Calculated properties

fluorinated monoclinic HfO₂(-111) with a surface F density of 18.3 × 10¹⁴ cm⁻², Si atom (bonded to 3 H and N; Si-N 1.70 Å) of intact adsorbed trisilylamine, coverage 0.76 per nm² by PBEsol ΔSCF on r2SCAN+rVV10 geometries (remark: its lab check passed, but had no case like this; the surface is metastable, as it has a lower form; a bond of the surface opens) → core-level Si 2p3/2 binding energy (from the vacuum level of the adsorbate-free surface, calibrated to one measured line) 107.11 eV
isolated Ti adatom on strained Mo(110) (in-plane ε_xx = ε_yy = −1.5%) by r2SCAN+rVV10 → distance to the nearest Mo atom (at its lowest site) 2.53 Å, height above the clean surface's outermost atom (at its lowest site) 1.99 Å, Bader charge (at its lowest site) 0.77 e, magnitude of its Hirshfeld spin moment (at its lowest site) 1.17 μB
a-SiO₂ with OH coverage of 4.1 nm⁻², Ge atom (in GeI2; bonded to 2 I, and to 2 O of the surface) of the adsorbed product of the step O-H* + O-GeI3* → (O)2GeI2* + HI (earlier: GeI4 binds at O-H and loses I as HI), coverage 0.69 per nm² by r2SCAN on r2SCAN+rVV10 geometries (remark: one small patch, and a learned potential made the glass; the surface is metastable, as it has a lower form; the product may have lower forms) → Bader charge of Ge (ground state) 1.70 e, Bader charge of Ge (with the core hole, counting its charge) 1.63 e, adsorbate's gain of Bader electrons with the core hole (which overstates the charge transfer) 0.31
diffusion of the substitutional Ag–Al-vacancy pair along the Σ3 (112)[1-10] STGB of CsCl-type IrAl by PBEsol (remark: not checked against measurements) → migration barrier (along [1-10]) 2.39 eV
RuTi intermetallic [Pm-3m, #221], C diffusing interstitially by PBEsol on rescaled r2SCAN geometries (remark: not checked against measurements) → migration barrier for diffusion in three dimensions (without zero-point energy) 1.78 eV, migration barrier for diffusion in three dimensions (with zero-point energy from r2SCAN) 1.75 eV
F dopant at the O site of amorphous In-Ga-O with cation ratio In:Ga = 1:1, at an O site originally bonded to Ga at 1.84 Å, Ga at 1.85 Å, In at 2.18 Å by HISS (remark: a learned potential made the glass; not checked against measurements; one site in one model) → Fermi level, counted upwards from the conduction band minimum, at which the ion takes two electrons and parts into a neutral O vacancy and a distant ion (charge +1) 0.24 eV
gaseous MgCp(tBu), name: (tert-butyl)(cyclopentadienyl)magnesium by binary-encounter-Bethe (BEB) theory on G0W0 levels//ωB97X-D3(BJ) (remark: not checked against measurements) → total electron-impact ionization cross section at 50 eV 26.4 Å², total electron-impact ionization cross section at 70 eV 27.4 Å², total electron-impact ionization cross section at 100 eV 26.2 Å², total electron-impact ionization cross section at 200 eV 20.2 Å², total electron-impact ionization cross section at 500 eV 11.6 Å², total electron-impact ionization cross section at 1000 eV 6.99 Å²
wurtzite aluminium nitride, point defect Nᵢ, net spin 2 μB at charge +1 and 1 μB at charge 0 by DD-r2SCAN (remark: such values missed their lab check) → emission width at 0 K (electron capture at charge +1) 0.55 eV, emission width at 0 K (hole capture at charge 0) 0.66 eV
Mo(C6H6)2 adsorbed on Si-terminated tetragonal MoSi2(112) precovered with 1.2 C6H6 per nm², 1.65 nm² cell by rev-vdW-DF2 (remark: an adsorbed state may be short-lived) → net Bader charge on the adsorbate 0.23 e, work function change on adsorption -0.78 eV, highest harmonic wavenumber of the adsorbate 3091 cm-1
CdF2(111), reaction Cd(acac)* + F* + Hacac(g) → Cd(acac)2* + HF(g) at a top Cd atom (originally bonded to 7 F), 1.50 nm² cell by rev-vdW-DF2//r2SCAN+rVV10 (remark: not checked against measurements) → reaction energy of the ligand's uptake 0.21 eV
ZrSiO4 [I41/amd], Pb on Zr's site by HSE06 (remark: this charge state isn't settled) → distance from the Pb atom to its nearest neighbour, O (charge +2) 2.08 Å, displacement of the Pb atom from the lattice site (charge +2) 0.27 Å
Zn2SnO4 (P4122) with In on 6.25% of the Zn sites (1.5×10²¹ cm⁻³), periodic array of neutral dopants, site beside 6 O, at the undoped r2SCAN lattice, site symmetry 2, no spin-orbit coupling by HSE06 on r2SCAN geometries (remark: not checked against measurements; another form is close in energy, and other methods may prefer it) → band velocity relative to the undoped band's (corrected for the array's band folding, at the Fermi surface) 1.03, spectral weight kept by the unfolded band (at the Fermi surface) 99 %, share of the band on In (at the Fermi surface) 3.1 %, share of the band on the replaced atom before doping (at the Fermi surface) 1.1 %